Calculations on the band of the bend of IrH bonded to 9 Ir (the higher in wavenumber of 2 such; one mode per cell) at the reacting site after the step H2O → OH* + H* (H2O dissociates at a bond to H) on clean (111) surface of iridium (lateral cell size 1.0 nm²) with rev-vdW-DF2 (remark: not checked against measurements; the product may have lower forms) yield an absolute IR intensity A per cell (E-field perpendicular to the surface) of 2.6 km/mol.